Formula	Space group	System	Functional	Result
ZnInGeAs3	Cm	-	r²SCAN	N(E) within ~0.4 eV of EF 0.046 states/eV per atom
IrAl2O6	P42/mnm	Hg substituting for Al, 1 in 8	r²SCAN	N(E) within ~0.4 eV of EF 0.422 states/eV per atom
Ti8AlS9	R3m	two dopants in close proximity	GGA-PBEsol	N(E) within ~0.4 eV of EF 0.381 states/eV per atom; pair interaction energy (negative = attractive) 0.017 eV
VWGeSi3	Amm2	Ge_Si⁰ (next to 3 Ge, 2 Si, 2 V and 3 W), supercell size: 36 atoms	r²SCAN	N(E) within ~0.4 eV of EF 0.313 states/eV per atom
Ca6CuPd2Au3	Cmmm	-	LDA	N(E) within ~0.4 eV of EF 0.507 states/eV per atom; enthalpy of mixing ΔH_mix from the P4/mmm end members Ca2PdAu and Ca2CuAu -5.397 meV/atom
In9Ga2Sn	Pmmm	-	GGA-PBEsol	N(E) within ~0.4 eV of EF 0.448 states/eV per atom
D019 Fe3Ga	-	Mg_Fe, 1/18 substitution	HSE06	N(E) within ~0.4 eV of EF 0.360 states/eV per atom; spin polarization near the Fermi level -36.53 %; net spin magnetisation per cell 46.74 Bohr magnetons; largest local spin magnetic moment μ_spin 3.011 Bohr magnetons
Zr4NiZn3	P4/mmm	Cu_Zn (site 2 of 2), 1/12 substitution	r²SCAN	N(E) within ~0.4 eV of EF 0.768 states/eV per atom
Pd2MnTe4	I41/amd	Sb_Te, 1/16 substitution	HSE06	N(E) within ~0.4 eV of EF 0.462 states/eV per atom; spin polarization near the Fermi level -16.39 %; net spin magnetisation per cell 15.3 Bohr magnetons; largest local spin magnetic moment μ_spin 4.487 Bohr magnetons
Ca2AgZn5	P21/m	Ag_i⁰, supercell size: 32 atoms	HISS	N(E) within ~0.4 eV of EF 0.364 states/eV per atom
MgRh2Al	P4/mmm	Al_Mg⁰, supercell size: 32 atoms	HSE06	N(E) within ~0.4 eV of EF 0.226 states/eV per atom
L12 TaRh3	-	Mo_Ta, 1/8 substitution	GGA-PBEsol	N(E) within ~0.4 eV of EF 0.603 states/eV per atom
Rh5Si3	Pbam	-	GGA-PBEsol	N(E) within ~0.4 eV of EF 0.477 states/eV per atom
tistarite (Ti2O3)	-	vanadium at the Ti position, 1/16 substitution	r²SCAN	N(E) within ~0.4 eV of EF 0.399 states/eV per atom; spin polarization near the Fermi level 2.09 %; net spin magnetisation per cell 1.853 Bohr magnetons; largest local spin magnetic moment μ_spin 1.893 Bohr magnetons
SrCuGe	P4/nmm	V_Cu⁰, supercell size: 24 atoms	r2SCAN+SOC	N(E) within ~0.4 eV of EF 0.539 states/eV per atom
TiCo2Ni	P4/mmm	neutral Co vacancy, 32-atom cell	BEEF-vdW	N(E) within ~0.4 eV of EF 0.884 states/eV per atom; spin polarization near the Fermi level -61.57 %; net spin magnetisation per cell 12.59 Bohr magnetons; largest local spin magnetic moment μ_spin 1.103 Bohr magnetons
Sn4S5	I4/m	-	HSE06	N(E) within ~0.4 eV of EF 0.329 states/eV per atom
Cu3NiAl6	Amm2	-	HSE06	N(E) within ~0.4 eV of EF 0.320 states/eV per atom
Sc5Si2Te	Fmmm	I substituting for Te, 1 in 4	r²SCAN	N(E) within ~0.4 eV of EF 1.132 states/eV per atom
MgLa9Sn2	P4/mmm	neutral Mg-on-Sn antisite, 24-atom cell	EV93	N(E) within ~0.4 eV of EF 1.339 states/eV per atom
CeS2	P4/nmm	I substituting for S (8-fold site), 1 in 16	GGA-PBEsol	N(E) within ~0.4 eV of EF 3.046 states/eV per atom; spin polarization near the Fermi level 26.08 %; largest local spin magnetic moment μ_spin 0.351 Bohr magnetons
2H-TaSe2	P63/mmc	Fe_Ta, 1/8 substitution	GGA-PBEsol	N(E) within ~0.4 eV of EF 0.517 states/eV per atom; net spin magnetisation per cell 0.000 Bohr magnetons; largest local spin magnetic moment μ_spin 0.000 Bohr magnetons
Sc2AgAl2	P4/mbm	-	HSE06	N(E) within ~0.4 eV of EF 0.537 states/eV per atom
AgCu2I4	I-4	Ag_Cu⁰ (site 1 of 2), supercell size: 35 atoms	vdW-DF2	N(E) within ~0.4 eV of EF 0.742 states/eV per atom